mTASK gives HgZnTeSe in Cm an electron band mass of 0.08 m_0.
PBEsol predicts that Mg2Si2As3P in C2 has an electron band mass of 0.34 m_0.
r²SCAN+D3(BJ) predicts that WNa₂O₂F₄ in C2/m (remark: doubtful) has an electron band mass of 6.11 m_0.
MS-PBEl predicts that MgPbSe₂ in R3m has an electron band mass of 0.35 m_0.
HSE06 gives YFrO₂ in P6₃/mmc an electron band mass of 0.40 m_0.
PBEsol gives ThAg₂Na₂S₄ in C2/m an electron band mass of 0.31 m_0.
r²SCAN predicts that Ga4AlSb5 in Imm2 has an electron band mass of 0.04 m_0.
HSEsol predicts that CuNO₃ in R3̄c (remark: doubtful) has an electron band mass of 2.38 m_0.
r²SCAN predicts that Mg₃CaTe₄ in P4̄3m has an electron band mass of 0.21 m_0.
r²SCAN+D3(BJ) gives Cs3KH4 in Cmmm an electron band mass of 0.49 m_0.
optB88-vdW predicts that Na₂SeI₄ in I4/mmm (remark: doubtful) has an electron band mass of 0.38 m_0.
OFR2 gives NbCsO₃ in P4mm (remark: doubtful) an electron band mass of 0.50 m_0.
LDA predicts that Ca₈N₂Bi₂TeSe in Amm2 has an electron band mass of 0.30 m_0.
TASK predicts that Bi₂SbAsSe₂Te₄ in Pm has an electron band mass of 0.20 m_0.
r²SCAN gives KAlS2 in C2/c an electron band mass of 0.35 m_0.
PBEsol gives Cs2PuBrCl5 in Cm (remark: doubtful) an electron band mass of 3.06 m_0.